DFT results

According to HSEsol, hexagonal RbTaS3 (P6_3mc, No. 186) has a net magnetization of 0.00 μ_B/atom.